Computed values

HfSiC2 (P3m1) / PBE / average volume per atom 13.4 Å3/atom
Ta<sub>2</sub>ZnSn (Pmmm), +1.6% isotropic strain within the (001) plane / PBE / average volume per atom 18.6 Å3/atom